First-principles data

With DFT-r2SCAN, we obtain for BaCaC2O6 (C2/c) a density of states effective mass for electrons of 3.9 m_0, an effective conduction band density of states (300 K) of 1.9e+20 per cm³, an energy offset of the second conduction band from the first of 0.19 eV, a hole effective mass of 2.8 m_0, a valence-band density-of-states effective mass of 3.6 m_0 and an effective density of states at the valence band edge at 300 K of 1.7e+20 per cm³. With r2SCAN+rVV10, we obtain for Sr2SeBr2F (Ibam) a magnetization M of 0.02 μ_B/atom. Calculations on Y3Ag4Ga2 intermetallic (C2/m) with DFT-r2SCAN yield an elastic modulus c46 of -2.2 GPa. Calculations on La3Pd3Zn8 intermetallic (Immm) with DFT-r2SCAN yield an unscreened Drude plasma frequency ħω_p of 3.59 eV, a smallest principal Drude plasma energy ħω_p of 3.05 eV, a lowest plasmon energy of 12.32 eV, a plasmonic figure of merit −ε′/ε″ at 633 nm of 0.33, a fraction of incident sunlight absorbed by an opaque specimen of 35 % and a daylight transmission at 10 nm thickness of 27 %.